DFT results

* hexagonal AsK<sub>2</sub>SbZn<sub>2</sub> (space group P-6m2): mBJ hole conductivity effective mass (directional harmonic mean) 0.213 m0
* Sc4Se3STe2 (space group C2): DFT (LDA) (remark: doubtful: the gap is so narrow that the bands may be inverted) hole conductivity effective mass (directional harmonic mean) 0.204 m0
* monoclinic AlAs<sub>2</sub>GaMg<sub>2</sub>O<sub>2</sub> (space group Pc): hybrid DFT (HSE06) hole conductivity effective mass (directional harmonic mean) 1.293 m0, energy relative to the composition-weighted average of MgGaAsO and MgAlAsO in their Pca21 forms 0.396 meV per atom
* monoclinic MgS<sub>5</sub>SeZn<sub>5</sub> (space group Cm): DFT (LDA) hole conductivity effective mass (directional harmonic mean) 0.364 m0